Calculated properties

When V11Ga2Al3 (No. 35) is calculated with GGA-PBE, the formation enthalpy is -0.17 eV per atom.
When CsTh2Se6 (No. 71) is calculated with r2SCAN+rVV10, the formation enthalpy is -1.70 eV per atom.
We ran r²SCAN on Mn2Co3Ge (No. 164) and found that its formation enthalpy is -0.23 eV per atom.
We ran r²SCAN on LaAu2Sn (R-3m) (no spin) and found that its formation enthalpy is -0.77 eV per atom.
When Ba2Pt9B6 (P6/mmm) is calculated with r²SCAN, the formation enthalpy is -0.49 eV per atom.
We ran r2SCAN+rVV10 on RbNaIn2Te4 (R-3m) and found that its formation enthalpy is -0.73 eV per atom.
When L-Mg2NF is calculated with r²SCAN, the formation enthalpy is -2.02 eV per atom.
We ran r2SCAN+rVV10 on Cs2NiAs2 (No. 63) and found that its formation enthalpy is -0.56 eV per atom.
We ran vdW-DF3-opt2 on Na2CuAlP2 (No. 72) and found that its formation enthalpy is -0.49 eV per atom.
When Ge2(CN2)N2 (No. 7) is calculated with r²SCAN, the formation enthalpy is 0.01 eV per atom.
We ran HSEsol on CsKS (No. 129) and found that its formation enthalpy is -1.15 eV per atom.
When Sr2Ni5O12 (No. 2) (without spin polarization) is calculated with r2SCAN+rVV10, the formation enthalpy is -1.48 eV per atom.
When AgSiBO4 (No. 166) is calculated with r2SCAN+rVV10, the formation enthalpy is -2.23 eV per atom.
We ran r2SCAN+D4 on Pa2Mo2O11 (No. 166) and found that its formation enthalpy is -2.90 eV per atom.
When LiMnCrO4 (P2/m) is calculated with r2SCAN+U, the formation enthalpy is -2.18 eV per atom.
When Ca4Bi2N (No. 139) is calculated with GGA-PBE, the formation enthalpy is -0.91 eV per atom.
We ran r²SCAN on Ca3MnS4 (Cmmm) and found that its formation enthalpy is -2.07 eV per atom.
We ran r2SCAN+U on CsHgFeF6 (No. 216) and found that its formation enthalpy is -2.38 eV per atom.
We ran r2SCAN+U on Rb2VO3 (No. 63) and found that its formation enthalpy is -2.21 eV per atom.
We ran r²SCAN on Ba3Mn4Pb2Bi2 (No. 139) and found that its formation enthalpy is -0.48 eV per atom.
We ran GGA-PBE on Y3Ge4 (No. 63) (without spin polarization) and found that its formation enthalpy is -0.81 eV per atom.
When N2S4O2 (No. 2) is calculated with r2SCAN+D4, the formation enthalpy is -0.11 eV per atom.
We ran r2SCAN+U on K2MnVO4 (No. 7) and found that its formation enthalpy is -2.15 eV per atom.
When ZnAl7 (No. 225) is calculated with r²SCAN, the formation enthalpy is 0.02 eV per atom.
We ran r²SCAN on V4W3Os5 (No. 123) and found that its formation enthalpy is -0.15 eV per atom.
We ran r2SCAN+U+rVV10 on MgTiSeCl3 (No. 11) and found that its formation enthalpy is -1.83 eV per atom.
When ZrNiAu (I4mm) is calculated with r²SCAN, the formation enthalpy is -0.52 eV per atom.
We ran HSE on ThZrO4 (No. 11) and found that its formation enthalpy is -3.65 eV per atom.
We ran r²SCAN on Tl3Mo3Te4 (No. 176) (without spin polarization) and found that its formation enthalpy is -0.36 eV per atom.
When La2MgO4 (No. 64) is calculated with r²SCAN, the formation enthalpy is -3.44 eV per atom.
We ran r2SCAN+rVV10 on Li2PbS3 (No. 36) and found that its formation enthalpy is -0.84 eV per atom.
We ran r²SCAN on GaRhI6 (Fdd2) and found that its formation enthalpy is -0.42 eV per atom.